Computed values

DFT-HSE06 gives cubic Y$_6$LuScO$_2$ (space group Fm-3m) a DOS within ~0.4 eV of E$_F$ of 1.005 states/eV per atom, a maximum zone-centre vibrational frequency of the computational cell of 275.4 cm⁻¹ and a formation energy referenced to the Pm-3m phases of Y$_3$ScO and Y$_3$LuO of 2.257 meV/atom.
DFT-PBEsol gives Ti2CoS3 (space group P6322) (remark: not the ground state) a DOS within ~0.4 eV of E$_F$ of 1.001 states/eV per atom, a spin polarization near the Fermi level of -8.86 %, a maximum zone-centre vibrational frequency of the computational cell of 383.9 cm⁻¹ and a largest local spin magnetic moment μ$_{spin}$ of 1.257 Bohr magnetons.
vdW-DF-cx gives Hg5Sn3Se8 (space group R-3m) a DOS within ~0.4 eV of E$_F$ of 0.315 states/eV per atom.
r²SCAN+SOC gives monoclinic CaMo$_2$O$_5$ (space group P2$_1$/m) (ε$_{biax}$ = +3% in the (100) plane) a DOS within ~0.4 eV of E$_F$ of 0.441 states/eV per atom.
SOGGA predicts that Nb5VMo2 (space group C2) has a DOS within ~0.4 eV of E$_F$ of 1.040 states/eV per atom and a formation energy referenced to the Immm phases of V$_3$Mo and Nb$_3$Mo of 23.76 meV/atom.
DFT-PBEsol gives monoclinic VAu$_5$ (space group P2/m) (ε$_{biax}$ = +0.75% in the (001) plane) a DOS within ~0.4 eV of E$_F$ of 0.696 states/eV per atom, a maximum zone-centre vibrational frequency of the computational cell of 193.1 cm⁻¹, a largest local spin magnetic moment μ$_{spin}$ of 2.331 Bohr magnetons, an E$_{strain}$ of 0.701 meV/atom and an average in-plane normal stress (+ tensile, − compressive) of 0.813 GPa.
HSEsol+SOC gives monoclinic LaYGaGe (space group C2) a DOS within ~0.4 eV of E$_F$ of 0.560 states/eV per atom.
optB86b-vdW predicts that trigonal VTa$_4$NbC$_6$ (space group P3m1) has a DOS within ~0.4 eV of E$_F$ of 0.375 states/eV per atom.
optB88-vdW gives hexagonal W$_2$TiMoTe$_8$ (space group P-6m2) (+1.5% [11-20] uniaxial strain) a DOS within ~0.4 eV of E$_F$ of 0.259 states/eV per atom.
vdW-DF-cx predicts that Nb3CuAu2Zn6 (space group Cmmm) has a DOS within ~0.4 eV of E$_F$ of 0.410 states/eV per atom.
DFT-HSE06 predicts that orthorhombic Ta$_3$Nb$_5$Pt$_2$ (space group Amm2) has a DOS within ~0.4 eV of E$_F$ of 0.837 states/eV per atom and a formation energy referenced to the Fmmm phases of Nb$_4$Pt and Ta$_4$Pt of 0.715 meV/atom.
optB86b-vdW predicts that Sr4InGa5Si2 (space group Imm2) has a DOS within ~0.4 eV of E$_F$ of 0.400 states/eV per atom.